{"formula": "ordered BiTa0.5Nb0.5O4", "sg": "No. 5", "xc": "r²SCAN+D3(BJ)", "static dielectric constant": 52.7}
{"formula": "SrSnN2", "sg": "I-42d", "xc": "SOGGA", "remark": "doubtful", "static dielectric constant": 16.0}
{"formula": "PbZn2HgS4", "sg": "I-42m", "xc": "DFT (PBEsol)", "static dielectric constant": 13.1}
{"formula": "ZrHfN2Se", "sg": "No. 12", "xc": "DFT (PBEsol)", "static dielectric constant": 24.9}
{"formula": "BaHCl2", "sg": "No. 10", "xc": "N12", "static dielectric constant": 8.8}
{"formula": "LuYGe2O7", "sg": "No. 5", "xc": "DFT (r2SCAN)", "remark": "doubtful: the cells may differ in a second way, such as a distortion that only some of them made, so their differences needn't come from the stated change", "static dielectric constant": 10.2}
{"formula": "AlSiCN", "sg": "No. 156", "case": "-1.2% biaxial strain in the (0001) plane", "xc": "DFT (LDA)", "static dielectric constant": 9.7}
{"formula": "RhAgS2", "sg": "No. 166", "xc": "DFT (PBEsol)", "remark": "doubtful", "static dielectric constant": 14.5}